Computed values

Formula, Symmetry, System, Functional, Calculated band gap [eV]
RhCo3Ag3Au, P-4m2, on the lattice of RhCo3Ag3Cu, PBEsol+DMFT, 0.00